Q: What does r2SCAN on HSE06 geometries give for a H interstitial next to antisite Si on the C sublattice in 4H-SiC (polytype: 4H, defect charge: 0, total spin: 1/2, C site: hexagonal, approx. defect point group: Cs) (remark: this charge is never the stable one)?
A: The integrated spin density summed over all C sites is 0.23 electrons, the integrated spin density summed over all H sites is 0.25 electrons and the integrated spin density summed over all Si sites is 0.51 electrons.